First-principles data

an O vacancy with added N near the interface of SiO2 on Si(001) (model 3), 5.6 Å into the amorphous SiO2 from interface 1
functional: TASK
remark: one site in one model; shallow levels aren't counted
stable charge across the gap of Si: -1 e